Computed values

r2SCAN meta-GGA predicts that NiPd3Sn2 [Ibam] has an electrons per atom (filled shells, Sn 5p) of 2.7 and a band centre from the Fermi level (filled shells, Sn 5p) of -4.04 eV.